First-principles data

LAK on r2SCAN geometries gives 4H-SiC:Se (P63mc, [Se] = 3.0×10²¹ cm⁻³, 6.25% of C sites) (periodic supercell, dopant charge state q = 0, h site next to 4 Si, undoped r2SCAN cell parameters, site point group 3m, SOC not included) (remark: not checked against measurements; the structure may be peculiar to so small a cell; another form is close in energy, and other methods may prefer it; one dopant per cell can't show mixed charge states) a number of mobile carriers per dopant in the bands of the host of 0.00.
HSE06 ΔSCF on r2SCAN+rVV10 geometries gives a C atom (in C8H21N3Ta; bonded to 3 H and C; one of 5 alike) of the adsorbed product of the step N-Ta(NtBu)(NEt2)2* + NH3 → N-Ta(NtBu)(NH2)(NEt2)* + HNEt2 (earlier: Ta(NtBu)(NEt2)3 binds at N-H and loses NEt2 as HNEt2) on β-Si3N4 (0001) with surface densities of 6.0 nm⁻² for NH2 and 6.0 nm⁻² for NH (surface coverage 0.67 nm⁻²) (remark: its lab check passed, but had no case like this; the product may have lower forms) a BE(C 1s) relative to E_vac of the surface prior to adsorption (single-line experimental calibration) of 289.04 eV.
r2SCAN predicts that V_O in amorphous In-Nb-O (In:Nb = 5:1 at. ratio) (averaged over sites) (remark: a learned potential made the glass; not checked against measurements; the RPA puts such levels lower in energy; single trapped electrons weren't searched, and may be lower in hybrids; at some sites another trap is over 1 eV lower) has an E_C − ε(+2/0), both charge states at one site of -0.31 eV.
HSE06 predicts that the N(O)-Sc(Hf) complex in ferroelectric orthorhombic hafnium dioxide (charge +3, spin 1/2, on the O site with 3 Hf at a mean 2.10 Å, about C1 symmetry, nucleus: Hf with 6 O at 2.04 to 2.23 Å and 1 N at 2.30 Å, 2.3 Å from the atom with the most spin) (remark: the electron may be partly the host's own; the isotropic part lacks core polarization) has an isotropic hyperfine coupling constant of ¹⁷⁷Hf of -8.30 MHz and a ¹⁷⁷Hf dipolar HFC A_dip (A∥ = A_iso + 2A_dip) of 0.85 MHz.